Computed values

With MACE-MPA-0 (machine-learned potential), we obtain for LaFeGa₅ [P4/mmm, tetragonal] (remark: not the ground state) a shear modulus (VRH average) of 51.25 GPa, a Hill Young's modulus EH of 124.2 GPa, an elastic tensor component C11 of 145.4 GPa, an elastic tensor component C12 of 25.88 GPa, an elastic tensor component C13 of 41.08 GPa and an elastic tensor component C33 of 138.7 GPa.

Calculations on Cd6S2Se3Te [P3m1] with DFT-PBEsol yield a shear modulus (VRH average) of 14.68 GPa, a Hill Young's modulus EH of 40.23 GPa, an elastic tensor component C11 of 72.03 GPa, an elastic tensor component C12 of 44.30 GPa, an elastic tensor component C13 of 37.52 GPa and an elastic tensor component C33 of 82.73 GPa.

With PET-OMAD-S (machine-learned potential), we obtain for Ga2Al2B3As7 [I-4m2] a shear modulus (VRH average) of 51.53 GPa, a Hill Young's modulus EH of 129.2 GPa, an elastic tensor component C11 of 162.6 GPa, an elastic tensor component C12 of 32.86 GPa, an elastic tensor component C13 of 61.53 GPa and an elastic tensor component C33 of 151.0 GPa.

Calculations on Cu₄Sn₂Se₃STe₂ [P1, triclinic] with MACE-MPA-0+D3(BJ) (machine-learned potential) yield a shear modulus (VRH average) of 17.34 GPa, a Hill Young's modulus EH of 47.37 GPa, a VRH Poisson's ratio of 0.366, a longitudinal wave velocity of the polycrystalline aggregate of 3.731 km/s, an isotropic aggregate VS of 1.716 km/s and a Debye temperature derived from elastic moduli of 199.9 K.

Calculations on Zn₅S₃SeTe [Imm2, orthorhombic] with Stillinger-Weber (force field) yield a shear modulus (VRH average) of 31.47 GPa, a Hill Young's modulus EH of 84.50 GPa, a VRH Poisson's ratio of 0.342, a longitudinal wave velocity of the polycrystalline aggregate of 5.298 km/s, an isotropic aggregate VS of 2.594 km/s and a Debye temperature derived from elastic moduli of 307.9 K.

Calculations on Hg2SnGeAs3P [P1] with DFT-PBEsol yield a shear modulus (VRH average) of 27.50 GPa, a Hill Young's modulus EH of 71.57 GPa, a highest phonon frequency at q = 0 for the cell used in the calculation of 333.0 cm-1, an energy relative to the composition-weighted average of Hg₂SnGeP₄ and Hg₂SnGeAs₄ in their I-4 forms of 1.507 meV/atom, a VRH Poisson's ratio of 0.301 and a longitudinal wave velocity of the polycrystalline aggregate of 3.764 km/s.

Calculations on ZrAu₆Al [P4/mmm, tetragonal] with MACE-MPA-0 (machine-learned potential) yield a shear modulus (VRH average) of 14.06 GPa, a Hill Young's modulus EH of 40.70 GPa, an elastic tensor component C11 of 139.4 GPa, an elastic tensor component C12 of 117.8 GPa, an elastic tensor component C13 of 122.5 GPa and an elastic tensor component C33 of 145.8 GPa.

With DFT-PBEsol, we obtain for Hg₃Zn₃S₄Se₂ [P3m1, trigonal] a shear modulus (VRH average) of 21.20 GPa, a Hill Young's modulus EH of 57.18 GPa, an elastic tensor component C11 of 88.47 GPa, an elastic tensor component C12 of 49.37 GPa and an elastic tensor component C13 of 44.12 GPa.

Calculations on Rb₂HgSnTe₄ [I-42m, tetragonal] with PET-OMAD-S (machine-learned potential) yield a shear modulus (VRH average) of 8.64 GPa, a Hill Young's modulus EH of 21.98 GPa, an elastic tensor component C11 of 28.30 GPa, an elastic tensor component C12 of 8.92 GPa, an elastic tensor component C13 of 8.24 GPa and an elastic tensor component C33 of 38.20 GPa.

Calculations on BeHgGeSe₄ [I-4, tetragonal] with SevenNet-0 (machine-learned potential) yield a shear modulus (VRH average) of 15.07 GPa, a Hill Young's modulus EH of 39.12 GPa, an elastic tensor component C11 of 44.90 GPa, an elastic tensor component C12 of 23.30 GPa, an elastic tensor component C13 of 26.89 GPa and an elastic tensor component C33 of 48.09 GPa.

Calculations on Pt2FePd5 [I4/mmm] with EAM (force field) yield a shear modulus (VRH average) of 66.21 GPa, a Hill Young's modulus EH of 181.8 GPa, a highest phonon frequency at q = 0 for the cell used in the calculation of 236.9 cm-1, an energy relative to the composition-weighted average of PtPd₃ and PtFe₃ in their Pm-3m forms of -23.92 meV/atom, a VRH Poisson's ratio of 0.373 and a longitudinal wave velocity of the polycrystalline aggregate of 4.786 km/s.

Calculations on ZnPbP₂ [I-42d, tetragonal] with DFT (LDA) yield a shear modulus (VRH average) of 39.95 GPa, a Hill Young's modulus EH of 101.0 GPa, an elastic tensor component C11 of 105.6 GPa, an elastic tensor component C12 of 54.28 GPa, an elastic tensor component C13 of 53.11 GPa and an elastic tensor component C33 of 108.7 GPa.

Calculations on Gd₅In [P4/mmm, tetragonal] with SevenNet-0 (machine-learned potential) yield a shear modulus (VRH average) of 6.78 GPa, a Hill Young's modulus EH of 19.23 GPa, an elastic tensor component C11 of 45.89 GPa, an elastic tensor component C12 of 36.36 GPa, an elastic tensor component C13 of 35.24 GPa and an elastic tensor component C33 of 43.81 GPa.

With PET-MAD-S 1.6 (machine-learned potential), we obtain for AlGa₂NAs₂ [Imm2, orthorhombic] a shear modulus (VRH average) of 52.93 GPa, a Hill Young's modulus EH of 133.4 GPa, a VRH Poisson's ratio of 0.260, a hardness (Vickers, empirical estimate) of 7.992 GPa, a longitudinal wave velocity of the polycrystalline aggregate of 5.690 km/s and an isotropic aggregate VS of 3.240 km/s.

Calculations on Ga₃BP₃Sb [Amm2, orthorhombic] with MACE-MPA-0 (machine-learned potential) yield a shear modulus (VRH average) of 28.90 GPa, a Hill Young's modulus EH of 75.87 GPa, a VRH Poisson's ratio of 0.312, a hardness (Vickers, empirical estimate) of 4.365 GPa, a longitudinal wave velocity of the polycrystalline aggregate of 4.870 km/s and an isotropic aggregate VS of 2.544 km/s.

With DFT-PBEsol, we obtain for ScGa₂AlN₄ [P2/m, monoclinic] a shear modulus (VRH average) of 136.6 GPa, a Hill Young's modulus EH of 342.4 GPa, a VRH Poisson's ratio of 0.253, a longitudinal wave velocity of the polycrystalline aggregate of 8.461 km/s and an isotropic aggregate VS of 4.865 km/s.